Computed values

Compound	Symmetry	Case	Method	Atomic volume [Å³ per atom]
Mo3GaC2	P63/mmc	no spin	r2SCAN meta-GGA	12.2
Ti5FeSb6	P-3m1	-	r2SCAN meta-GGA	21.5
tetragonal lithium barium chloride (Li<sub>2</sub>BaCl<sub>4</sub>)	I422, #97	-	r²SCAN0	24.9
monoclinic lanthanum bismuth oxide (LaBiO<sub>2</sub>)	P2<sub>1</sub>/m, #11	spin-unpolarized	r²SCAN+rVV10	22.1
tetragonal Th<sub>4</sub>PaPt<sub>4</sub>Cd intermetallic	P4/m, #83	-	r2SCAN meta-GGA	24.6
triclinic palladium gold molybdenum telluride (Pd<sub>2</sub>Au<sub>2</sub>MoTe<sub>5</sub>)	P-1, #2	-	r²SCAN+rVV10	23.5
trigonal NiHf<sub>2</sub>GeTe<sub>5</sub>	P-3m1, #164	-	r²SCAN+rVV10	26.9
orthorhombic tin nitride	Cmmm, #65	-	r²SCAN+rVV10	13.2